33R-silicon carbide
functional: r2SCAN
remark: signs depend on the cell's orientation
optical-phonon contribution to the Pockels tensor element r13: -0.26 pm/V
optical-phonon contribution to the Pockels tensor element r33: 0.68 pm/V
optical-phonon contribution to the Pockels tensor element r22: 0.03 pm/V